Formula; System; Method; Zr-L bond length in the reactant (L = leaving ligand, bound through N) [angstrom]; Total Wiberg-Mayer bond index to the leaving ligand; Compliance-based force constant of the bond that breaks [N/m]; Bader fragment charge of the leaving ligand before dissociation [e]; ΔE_elec for dissociation into unrelaxed fragments [kJ mol⁻¹]
gas-phase reaction Zr(NMe2)3(NiPr2) → Zr(NMe2)3 + NiPr2; -; PBE0-D3(BJ); 2.047; 0.96; 277; -0.58; 408
gas-phase reaction Zr(NMe2)3(Me-amd) → Zr(NMe2)2(Me-amd) + NMe2; Me-amd: N,N'-dimethylacetamidinato; PBE0-D3(BJ); 2.073; 0.87; 251; -0.61; 384
gas-phase reaction ZrCl3(NMe2) → ZrCl3 + NMe2; -; PBE0-D3(BJ); 1.973; 1.14; 357; -0.44; 399
gas-phase reaction ZrMe(NMe2)3 → ZrMe(NMe2)2 + NMe2; -; PBE0-D3(BJ); 2.035; 1.00; 289; -0.58; 402
gas-phase reaction ZrF4(NCMe) → ZrF4 + MeCN; NCMe: acetonitrile; PBE0-D3(BJ); 2.448; 0.26; 66; 0.06; 95
the gas-phase reaction ZrCl3(NHiPr) → ZrCl3 + NHiPr; -; PBE0-D3(BJ); 1.972; 1.18; 358; -0.46; 427
gas-phase reaction Zr(NCO)(OMe)3 → Zr(OMe)3 + NCO; -; PBE0-D3(BJ); 2.078; 0.72; 259; -0.73; 535